{"compound": "pristine W(110)", "system": "surface W atom (bonded to 10 W, and to 2 C of the adsorbate; 0.1 Å above the adsorbate-free surface's top heavy atom) beside intact adsorbed pyrrole, θ = 0.88 nm⁻²", "method": "PBEsol ΔSCF on r2SCAN+rVV10 geometries", "remark": "its lab check passed, but had no case like this", "W 4f7/2 core-level binding energy (CLBE, Fermi-level reference, aligned to one measured peak) [eV]": 31.49, "W 4f7/2 relative binding energy (substrate line set to zero) [eV]": 0.10}